r2SCAN on HSE06 geometries predicts that the complex formed by a substitutional Ge impurity at the Ga site and a substitutional Mn impurity at the Ga site (GeGa–MnGa) in gallium(III) nitride (charge +1, spin 2, about C1 symmetry, nucleus: Ga with 4 N at 1.93 to 1.95 Å, 3.21 Å from the atom with the most spin) (remark: the isotropic part lacks core polarization; in a test radical the isotropic part was over 25% off the all-electron value) has an isotropic ⁶⁹Ga hyperfine coupling a of 18.2 MHz and an axial ⁶⁹Ga hyperfine coupling b (A∥ = a + 2b) of 1.10 MHz.